{"compound": "N on C's site with added H near the interface of nitrided SiO2 on the polar faces of 4H-SiC", "system": "1.4 Å from interface 1 into the 4H-SiC, Si-face (0001) 4H-SiC in contact with nitrided SiO2", "method": "hybrid DFT (HSE06)", "remark": "one site in one model; this method missed its lab check", "Fermi contact coupling of 29Si at the atom carrying the most spin, charge state -1 [MHz]": -728.9}
{"compound": "interstitial H near the interface of GeO2 on Ge(001)", "system": "0.3 Å into the amorphous GeO2 from interface 2, bonded to 1 O at charge +1, bonded to 1 Ge at charge -1, Fermi level at the VBM of Ge, against H2 molecules", "method": "DFT (r2SCAN)", "remark": "one site in one model; not checked against measurements", "ΔH_f (q = +1) [eV]": -0.19}
{"compound": "pentatitanium trisilicide", "space_group": "#193", "system": "Cd dopant on a Ti site (Cd_Ti), lowest-energy inequivalent site", "method": "RPBE on r2SCAN geometries", "remark": "not checked against measurements", "dissolution energy of Cd with elemental bulk Cd and Ti as reference states [eV]": 1.92}
{"compound": "initially bare Si(100), with buckled dimers (p(2×2)), then modified (added HF: 6.8 per nm²)", "system": "recoil ejection of H from the surface, kick along the outward normal to the H atom, which has 1 H-Si bond to the surface and lies 1.88 Å below the highest atom, 1.18 nm² cell at 0 K, one trajectory after a recoil of 3.729 eV", "method": "r2SCAN molecular dynamics", "ΔE_pot at 42.91 fs [eV]": 3.55, "ΔE_pot at 53.41 fs [eV]": 3.54, "ΔE_pot at 62.41 fs [eV]": 3.54}
{"compound": "the aqueous conversion of [CeF3(OH)(H2O)3] (pentagonal bipyramidal, singlet) to [CeF3(OH)(H2O)] (trigonal bipyramidal, singlet)", "system": "balanced by liquid water", "method": "LC-ωPBE-D3(BJ)/SMD//B3LYP-D4 with no outer waters", "remark": "not checked against measurements", "ΔG⦵ at 25 °C [kJ/mol]": -5.1}
{"compound": "rutile-structured SnO2 (110) surface without adsorbates", "system": "etch step ClF3(g) → ClF2 (on 1 O) + F (on 1 Sn) (ClF3 breaking its Cl-F bond), cell area 1.29 nm²", "method": "HSE06-D3(BJ)//r2SCAN+rVV10", "remark": "not checked against measurements; sensitive to the slab's thickness", "binding energy of the reactant to the surface (negative if bound) [eV]": -0.97, "ΔE_rxn from isolated reactants to product [eV]": -2.23}
{"compound": "monoclinic ZrO2 of space group P21/c doped with Y at a 3.12% cation-site fraction and H at a 1.56% anion-site fraction", "system": "fully relaxed Zr31YO63H supercell, one special quasi-random structure", "method": "hybrid DFT (HSE06)", "remark": "not checked against measurements", "calculated band-gap energy (counting any defect levels) [eV]": 5.3}
{"compound": "gas-phase dissociative electron attachment e⁻ + Hf(NMe2)3(SMe) → Hf(NMe2)3⁻ + SMe", "method": "B2GP-PLYP-D3(BJ)//ωB97X-D3(BJ)", "remark": "not checked against measurements", "0 K thermochemical threshold energy [eV]": 3.97}
{"compound": "amorphous SiBCN with 8% H (modelled as Si28B24N54C8H10)", "system": "one NO molecule, at one cell's lowest site, centred 2.7 Å from the nearest atom of the undisturbed glass, closest contact O to H 2.48 Å, at rest", "method": "r2SCAN+rVV10", "remark": "the glass is a bond-switching model; the search can miss sites where the gas takes an electron or reacts; for the intact gas, which may also react with the glass", "rigid-host harmonic ω_max of the guest [cm⁻¹]": 1890, "guest harm. vib. freq. (2nd highest, glass fixed) [cm⁻¹]": 230, "3rd highest harmonic vibrational wavenumber of the guest in the rigid glass [cm⁻¹]": 140, "4th highest harmonic normal-mode frequency of the gas species with the glass network fixed [cm⁻¹]": 120, "5th highest harmonic normal-mode frequency of the gas species with the glass network fixed [cm⁻¹]": 100, "6th highest harmonic normal-mode frequency of the gas species with the glass network fixed [cm⁻¹]": 50}
{"compound": "gaseous Fe(CO)3(SMe2)", "system": "name: tricarbonyl(dimethyl sulfide)iron", "method": "G0W0@ωB97X-D3(BJ)//ωB97X-D3(BJ)", "remark": "not checked against measurements; a ground state's spin is unsure", "binding energy of occupied level 25, counted from the highest, with levels of like energy grouped [eV]": 23.8, "binding energy of occupied level 26, counted from the highest, with levels of like energy grouped [eV]": 26.0, "binding energy of occupied level 27, counted from the highest, with levels of like energy grouped [eV]": 33.9}
{"compound": "surface dissociation step CH3N* + * → CH2N* + H* on Al/Ru-terminated RuAl(110)", "method": "RPBE//rev-vdW-DF2", "activation energy from the adsorbed reactant [eV]": 0.42}
{"compound": "one adsorbed Ga atom on the bare (100) surface of TiN", "method": "transition-state theory on r2SCAN+rVV10", "remark": "this method missed its lab check on barriers", "single-path hopping rate in the most favorable direction at 25 °C [s⁻¹]": 460000, "single-path hopping rate in the most favorable direction at 100 °C [s⁻¹]": 9.7e+06, "single-path hopping rate in the most favorable direction at 250 °C [s⁻¹]": 3.1e+08, "single-path hopping rate in the most favorable direction at 400 °C [s⁻¹]": 2.2e+09}
{"compound": "bare Al(111)", "system": "ordered monolayer of the phosphonic acid C12H27O3P (R-PO(OH)2 → RPO3* + H2, R = dodecyl), 4.15 molecules per nm², 2 per cell", "method": "r2SCAN+rVV10 on rev-vdW-DF2 geometries", "remark": "this kind of calculation missed its lab check; such changes were mostly too negative; a thicker slab binds a little more weakly", "coating-induced work function change [eV]": -1.21}
{"compound": "monoclinic zirconia", "space_group": "#14", "system": "La dopant on a Zr site neighboring a F dopant on an O site (La_Zr–F_O), lowest-energy configuration for each charge state", "method": "DD-r2SCAN", "remark": "not checked against measurements", "V_rel (q = 0) [Å³]": 13.9, "rate of change of formation energy with (001) in-plane biaxial tensile strain at charge 0 [meV/%]": -257, "dE_f/dε (uniaxial stress ∥ [100], tensile ε > 0, q = 0) [meV/%]": -87}
{"compound": "bare CoSi2(111) slab whose topmost trilayer is Si–Co–Si", "system": "intact adsorbed MoF6, adsorption density 0.91 nm⁻²", "method": "r2SCAN on r2SCAN+rVV10 geometries", "remark": "partly dissociated, with a bond stretched by over 18%; at best metastable, as a reacted form is lower", "electron work function (EWF) with adsorbate [eV]": 5.84}
{"compound": "reaction Cu(dmap)* → Cu(CH3N(CH2)CH2CH(CH3)O)* + H* on Al/Cu-terminated θ-CuAl2(101)", "system": "dmap: 1-dimethylamino-2-propoxide", "method": "harmonic transition-state theory on r2SCAN+rVV10//rev-vdW-DF2", "remark": "the same calculation in rev-vdW-DF2 missed its lab check on barriers", "log10(k_f/s⁻¹) at 200 °C": -5.2, "log10(k_f/s⁻¹) at 300 °C": -1.9, "log10(k_f/s⁻¹) at 400 °C": 0.5}
{"compound": "inward diffusion of O at the Al/Co-terminated CoAl(110) surface", "system": "the most weakly bound atom of an adsorbed layer of 4.4 O atoms/nm² (3 per cell), with the others left on the surface, from its most stable site up to 2.15 Å deep to that 2.15 to 4.3 Å deep", "method": "r2SCAN+rVV10 on rescaled rev-vdW-DF2 geometries", "remark": "not checked against measurements; the slab may have a lower magnetic state; not the effective barrier, as the route passes a lower minimum that would trap the atom", "saddle-point energy relative to the initial site, ZPE not included [eV]": 1.74}
{"compound": "amorphous In-Ga-Zn oxide (In:Ga:Zn = 4:2:3)", "system": "Ga atom (neighbours O at 1.84, 1.86 and 1.89 Å; H at 1.52 Å; nearest metal In at 3.05 Å; 1.52 Å from the defect) at an O vacancy with one H 2.2 Å away (charge -1; as H on metal; the missing O was bonded to 2 In and 2 Ga; the metals nearest to the vacant site are In at 1.5 Å, Zn at 1.7 Å, In at 2.3 Å, Ga at 2.8 Å and Ga at 3.7 Å)", "method": "HSE06 on r2SCAN geometries", "remark": "such values missed their lab check; a learned potential made the glass; metals trap two of the electrons, and in HSE06 such forms are almost never as stable as charge +1", "⁷¹Ga quadrupole coupling constant (C_Q) [MHz]": -26.3, "quadrupole asymmetry parameter η": 0.38}
{"compound": "amorphous Ga-Zn mixed oxide with a molar Ga-to-Zn ratio of 1:2", "system": "Zn atom (bonded to 3 O at 1.87 to 1.92 Å), quenched sample no. 7, free of defects", "method": "HSE06 on r2SCAN geometries", "remark": "such values missed their lab check; a learned potential made the glass", "⁶⁷Zn quadrupole coupling C_Q (eQV_zz/h) [MHz]": 51.8}
{"compound": "orthorhombic perovskite lead zirconate", "space_group": "#55", "system": "Se dopant on an O site (Se_O), on the Wyckoff 4f site (2 Zr neighbours, mean 2.05 Å), under the most favourable growth conditions, Δμ_Se = -0.32 eV and Δμ_O = -1.47 eV", "method": "r2SCAN with HSE06 band edges", "remark": "an unsure finite-size correction; a lower state may be missing; not checked against measurements", "formation energy (charge +6, Fermi level at VBM) [eV]": -3.67}
{"compound": "amorphous InGaZnO_x (In/Ga/Zn molar ratio 1/4/1)", "system": "O atom (bonded to 2 In and 2 Zn; to 2 In and 1 Zn without the defect; 3.11 Å from the defect) at an O vacancy (charge +2; the missing O was bonded to 1 Ga and 2 Zn; nearest metals Ga at 2.2 Å, Zn at 2.4 Å, Zn at 2.6 Å, Ga at 3.2 Å and Ga at 3.5 Å)", "method": "HSE06 on r2SCAN geometries", "remark": "such values missed their lab check; a learned potential made the glass; includes a lasting rearrangement of the glass", "¹⁷O quadrupolar coupling constant C_Q [MHz]": 3.97}
{"compound": "clean hexagonal La2O3(0001)", "system": "band of the antisymmetric C-H stretch of CH3 bonded to N (the higher in wavenumber of 2 such; one mode per cell) at the reacting site after the step SiMe3(NMe2) → SiMe3* + NMe2*, 1.2 nm² surface cell", "method": "rev-vdW-DF2", "remark": "the product may have lower forms", "average interatomic distance in the bonds that stretch [Å]": 1.106}
{"compound": "monoclinic hafnium oxide", "system": "Ta dopant on a Hf site neighboring a N dopant on an O site (Ta_Hf–N_O), 4-fold Hf-coordinated O site, mean distance 2.20 Å, total magnetic moment 1 μB for q = +1 and 0 μB for q = 0, metastable configuration for q = +1", "method": "DD-r2SCAN", "remark": "one charge is never the lowest (negative U); the host also self-traps holes; such barriers missed their lab check, and real ones can be far lower", "classical thermal barrier for hole capture from the 1D configuration-coordinate model, starting charge state 0 [eV]": 0.07, "Marcus barrier height for hole trapping at the defect with charge 0 [eV]": 0.04}
{"compound": "intermediate along the H3O⁺-driven acid-hydrolysis pathway for cleaving the Si-O linkage of Si(OH)3-OSiH3 (cluster model for SiO2) in aqueous medium", "system": "6 further explicit waters, etchant at 1 mol/L, associative path; at this point: adduct", "method": "B3LYP-D4/C-PCM", "Si–O(leaving group) distance [Å]": 1.709}